Computed values

## La2Pt4CuAl3 (P-4m2)
r2SCAN meta-GGA results
interband ε2 (3 eV): 8.7
interband ε2 (5 eV): 7.6

## Sr2Au3P (Pmm2)
r2SCAN meta-GGA results
interband ε2 (0.5 eV): 7.0
interband ε2 (0.75 eV): 12
interband ε2 (1 eV): 8.0
interband ε2 (1.25 eV): 13
interband ε2 (1.5 eV): 15
interband ε2 (2 eV): 7.0

## Sr2YZrAs4 (P2/m)
r2SCAN+rVV10 results
interband ε2 (3 eV): 4.6
interband ε2 (5 eV): 8.9

## Rh5Pd (Cmmm)
r2SCAN meta-GGA results
interband ε2 (0.5 eV): 222
interband ε2 (0.75 eV): 96
interband ε2 (1 eV): 67
interband ε2 (1.25 eV): 55
interband ε2 (1.5 eV): 45
interband ε2 (2 eV): 27

## ZnNiTe (R3m)
r2SCAN+rVV10 results
interband ε2 (0.5 eV): 19
interband ε2 (0.75 eV): 23
interband ε2 (1 eV): 7.7
interband ε2 (1.25 eV): 4.7
interband ε2 (1.5 eV): 8.7
interband ε2 (2 eV): 13

## MgRhGa (P-62m)
r2SCAN meta-GGA results
interband ε2 (0.5 eV): 78
interband ε2 (0.75 eV): 57
interband ε2 (1 eV): 31
interband ε2 (1.25 eV): 35
interband ε2 (1.5 eV): 28
interband ε2 (2 eV): 18

## Pd5Au2Al (I4/mmm)
r2SCAN meta-GGA results
interband ε2 (0.5 eV): 58
interband ε2 (0.75 eV): 76
interband ε2 (1 eV): 59
interband ε2 (1.25 eV): 41
interband ε2 (1.5 eV): 29
interband ε2 (2 eV): 20

## Sc4PdGa3 (P4/mmm)
r2SCAN meta-GGA results
interband ε2 (0.5 eV): 23
interband ε2 (0.75 eV): 36
interband ε2 (1 eV): 44
interband ε2 (1.25 eV): 37
interband ε2 (1.5 eV): 32
interband ε2 (2 eV): 22

## Sc2Pd6B (P4/mmm)
r2SCAN meta-GGA results
interband ε2 (0.5 eV): 26
interband ε2 (0.75 eV): 18
interband ε2 (1 eV): 16
interband ε2 (1.25 eV): 22
interband ε2 (1.5 eV): 39
interband ε2 (2 eV): 34

## Sr2Ni2In (Immm)
r2SCAN meta-GGA results
interband ε2 (3 eV): 8.6
interband ε2 (5 eV): 2.9

## CsCl-type PbTe
r2SCAN+rVV10 results
interband ε2 (3 eV): 15
interband ε2 (5 eV): 3.9

## LaTiB4 (P6/mmm)
r2SCAN meta-GGA results
interband ε2 (0.5 eV): 22
interband ε2 (0.75 eV): 21
interband ε2 (1 eV): 26
interband ε2 (1.25 eV): 25
interband ε2 (1.5 eV): 22
interband ε2 (2 eV): 19

## Sc2MgBi (P4/mmm)
r2SCAN meta-GGA results
interband ε2 (3 eV): 14
interband ε2 (5 eV): 7.2

## La2NiRhGe4 (Amm2)
r2SCAN meta-GGA results
interband ε2 (0.5 eV): 48
interband ε2 (0.75 eV): 33
interband ε2 (1 eV): 24
interband ε2 (1.25 eV): 17
interband ε2 (1.5 eV): 18
interband ε2 (2 eV): 14

## Ca3NTe (Pm-3m)
r2SCAN meta-GGA results
interband ε2 (3 eV): 3.3
interband ε2 (5 eV): 9.0

## La4Ni2Au5 (P2/m)
r2SCAN meta-GGA results
interband ε2 (3 eV): 9.8
interband ε2 (5 eV): 6.6

## Ca2RhPd (P4/mmm)
r2SCAN meta-GGA results
interband ε2 (0.5 eV): 38
interband ε2 (0.75 eV): 41
interband ε2 (1 eV): 34
interband ε2 (1.25 eV): 23
interband ε2 (1.5 eV): 16
interband ε2 (2 eV): 9.8

## SrCuP (P63/mmc)
r2SCAN meta-GGA results
interband ε2 (0.5 eV): 0.01
interband ε2 (0.75 eV): 0.01
interband ε2 (1 eV): 0.05
interband ε2 (1.25 eV): 0.05
interband ε2 (1.5 eV): 0.14
interband ε2 (2 eV): 8.0

## Ca2Ga5Ge (Cmcm)
r2SCAN meta-GGA results
interband ε2 (0.5 eV): 53
interband ε2 (0.75 eV): 36
interband ε2 (1 eV): 37
interband ε2 (1.25 eV): 29
interband ε2 (1.5 eV): 29
interband ε2 (2 eV): 29

## Ca3Ni3Ge (Cmcm)
r2SCAN meta-GGA results
interband ε2 (0.5 eV): 74
interband ε2 (0.75 eV): 33
interband ε2 (1 eV): 24
interband ε2 (1.25 eV): 22
interband ε2 (1.5 eV): 21
interband ε2 (2 eV): 12

## Ba2ScTiS6 (R-3m)
r2SCAN meta-GGA results
interband ε2 (3 eV): 4.5
interband ε2 (5 eV): 3.8

## ZrAsSe (Immm)
r2SCAN meta-GGA results
interband ε2 (3 eV): 13
interband ε2 (5 eV): 12

## Ca3LaTl4 (R-3m)
r2SCAN meta-GGA results
interband ε2 (0.5 eV): 55
interband ε2 (0.75 eV): 26
interband ε2 (1 eV): 22
interband ε2 (1.25 eV): 24
interband ε2 (1.5 eV): 20
interband ε2 (2 eV): 13

## Mg3Pd2Au3 (Pmmm)
r2SCAN meta-GGA results
interband ε2 (0.5 eV): 76
interband ε2 (0.75 eV): 41
interband ε2 (1 eV): 25
interband ε2 (1.25 eV): 16
interband ε2 (1.5 eV): 12
interband ε2 (2 eV): 12

## TaNb3C2As2 (P3m1)
r2SCAN meta-GGA results
interband ε2 (0.5 eV): 16
interband ε2 (0.75 eV): 24
interband ε2 (1 eV): 40
interband ε2 (1.25 eV): 35
interband ε2 (1.5 eV): 29
interband ε2 (2 eV): 21

## Ni9SiSb2 (P4/mmm)
r2SCAN meta-GGA results
interband ε2 (0.5 eV): 31
interband ε2 (0.75 eV): 25
interband ε2 (1 eV): 50
interband ε2 (1.25 eV): 49
interband ε2 (1.5 eV): 46
interband ε2 (2 eV): 21

## YZrCo4 (F-43m)
r2SCAN meta-GGA results
interband ε2 (0.5 eV): 44
interband ε2 (0.75 eV): 43
interband ε2 (1 eV): 54
interband ε2 (1.25 eV): 39
interband ε2 (1.5 eV): 39
interband ε2 (2 eV): 31

## Ba3PdCu (P21/m)
r2SCAN meta-GGA results
interband ε2 (0.5 eV): 53
interband ε2 (0.75 eV): 37
interband ε2 (1 eV): 28
interband ε2 (1.25 eV): 22
interband ε2 (1.5 eV): 17
interband ε2 (2 eV): 10

## MnNiRuZn (P4mm)
r2SCAN meta-GGA results
interband ε2 (3 eV): 17
interband ε2 (5 eV): 6.9

## BaAg4Si2 (Cmmm)
r2SCAN meta-GGA results
interband ε2 (0.5 eV): 45
interband ε2 (0.75 eV): 23
interband ε2 (1 eV): 15
interband ε2 (1.25 eV): 11
interband ε2 (1.5 eV): 11
interband ε2 (2 eV): 12

## Pd2Cu3 (C2/m)
r2SCAN meta-GGA results
interband ε2 (0.5 eV): 31
interband ε2 (0.75 eV): 29
interband ε2 (1 eV): 35
interband ε2 (1.25 eV): 30
interband ε2 (1.5 eV): 25
interband ε2 (2 eV): 16

## Zr2Ni2Cu2InAl (P-4m2)
r2SCAN meta-GGA results
interband ε2 (3 eV): 15
interband ε2 (5 eV): 11